{"formula": "orthorhombic Pd3GeAs", "sg": "Pmc21", "xc": "r²SCAN", "CIELAB lightness L*": 78, "CIELAB a*": 2, "CIE b*": 1, "CIE 1976 a,b chroma": 2}